Simulation summary

According to r2SCAN, Sc$_{6}$N (scandium nitride) [P$\bar{3}$1m] has a density of states within about 0.2 eV of the Fermi level of 1.585 states/eV per atom.